Calculated properties

Crystal & Symmetry & Functional & Shear elastic modulus [GPa] & E-modulus [GPa] \\
\hline
Ga$_{5}$Al$_{3}$SiO$_{14}$ & R3, No. 146 & DFT (r2SCAN) & 103 & 259 \\